When an H on metal at an O vacancy holding one H (charge +1) in amorphous In-Ga-Zn-O (In:Ga:Zn = 1:1:4) is calculated with r²SCAN (remark: such values missed their lab check, which had only other elements; a learned potential made the glass; some sites include a lasting rearrangement of the glass), the ⟨abs(C_Q)⟩ of ²H over 3 sites bonded to 3 Zn is 0.038 MHz. When an H on metal at an O vacancy holding one H (charge +1) in amorphous In-Ga-Zn-O (In:Ga:Zn = 5:1:3) is calculated with LAK on r2SCAN geometries (remark: such values missed their lab check, which had only other elements; a learned potential made the glass; some sites aren't minima in HSE06; some sites include a lasting rearrangement of the glass), the mean abs(C_Q) for ²H over 18 sites is 0.056 MHz, the smallest ²H NMR quadrupolar coupling magnitude C_Q in a set of 18 sites is 0.034 MHz, the ²H nuclear quadrupole coupling constant C_Q (absolute value, maximum over 18 sites) is 0.072 MHz, the site-to-site variation in the absolute ²H quadrupole coupling constant C_Q (1σ, 18 sites) is 0.010 MHz, the size of the quadrupole coupling C_Q of ²H, mean over the 3 sites where it's bonded to 1 Ga and 1 Zn is 0.064 MHz and the ⟨abs(C_Q)⟩ of ²H over 5 sites bonded to 2 In is 0.061 MHz.